First-principles data

r2SCAN gives S_C-S_C in cubic diamond (C) (charge -2, Cs symmetry) a mean distance from S to 2 C neighbours (for the defect's S, 96-site cell, one k-point) of 1.667 Å and a net spin moment of 0 μB.